Sr3Ca2Au2 in C2/m / r2SCAN meta-GGA / net magnetization: 0.05 μB per atom
Er on ZnO(10-10) / r²SCAN with HSE06 band edges (remark: this method failed its lab check; 4f levels left out) / ΦBn: 0.19 eV
Cs3OsH7 in Fmm2, Mössbauer signal from 189Os nuclei / r2SCAN meta-GGA / Os quadrupole coupling constant: -9.85 mm/s / electric field gradient Vzz at Os: -13.8 ×10²¹ V/m² / electric field gradient asymmetry η at the osmium nucleus: 0.10
AlSnSe in R-3m, holes in the valence band / r²SCAN + spin-orbit coupling (remark: The undoped crystal's own electrons and holes change the coefficient by 10 μV/K or more up to 10²⁰ per cm³ at 300 K, up to 10²⁰ at 600 K and up to 10²¹ at 900 K, and the second set's often at heavier doping and lower temperature too. Those values, of which some even have their sign reversed, hang on the overlap, and on giving electrons and holes the same relaxation time. r2SCAN can close a real gap. HSE06 gives these bands no gap) / maximum PF/τ at 300 K: 0.23 ×10¹⁰ W/(m K² s) / maximum PF/τ at 600 K: 0.86 ×10¹⁰ W/(m K² s)
Au6Zn12Ga in R-3, Mössbauer signal from 197Au nuclei / r2SCAN meta-GGA / Mössbauer quadrupole splitting of gold: 1.21 mm/s / electric field gradient Vzz at Au: 10.9 ×10²¹ V/m² / electric field gradient asymmetry η at the gold nucleus: 0.52
Cu3(P2O7)2 in P-1 / r²SCAN shifted to the HSE06 gap / absorption coefficient at 589 nm from direct transitions: 37 per μm
V8Rh in I4/mmm / r2SCAN meta-GGA / shear elastic modulus: 52.0 GPa / Young's modulus: 144 GPa / Poisson coefficient: 0.38 / universal anisotropic index: 0.95
Ti2NbPd9 in P4/mmm / r²SCAN + spin-orbit coupling / magnetocrystalline anisotropy constant: 0.038 MJ/m³ / magneto-crystalline anisotropy energy E_MCA: 0.014 meV per magnetic atom
YTa2Fe3 in P4/mmm / r²SCAN + spin-orbit coupling / mL(Y) with spins along the c direction: -0.005 μ_B / yttrium orbital moment m_orb for S ∥ a: 0.001 μ_B
VSeS in R-3m / r²SCAN + spin-orbit coupling / mL(Se) with spins along the c direction: 0.004 μ_B / μ_orb of Se (spins ∥ [1 −1 0]): 0.010 μ_B
TeF4 in P212121 / r²SCAN+rVV10 / one-dimensional rms displacement of Te atoms at 0 K: 0.039 Å / one-dimensional rms displacement of F atoms at 0 K: 0.071 Å
C13H13N3O3 in P-1 / r²SCAN+rVV10 shifted to the HSE06 gap / absorption coefficient at 589 nm from direct transitions: 7.3 per μm
gamma-Ni31Si12 / r2SCAN meta-GGA / ħω of the lowest plasmon: 19.79 eV
tetragonal rutile SnO2, fluorine replacing oxygen / r²SCAN with HSE06 band edges (remark: further charges may be stable) / trap level Et − Ev (+/0): 2.81 eV
ZrIrPdGa in I-4m2 / r2SCAN meta-GGA / electric field gradient Vzz at Ir: -12.7 ×10²¹ V/m² / electric field gradient asymmetry η at the iridium nucleus: 0.00
Co6NiRh in Amm2 / r²SCAN + spin-orbit coupling / magnetocrystalline anisotropy constant: 0.091 MJ/m³ / magneto-crystalline anisotropy energy E_MCA: 0.0073 meV per magnetic atom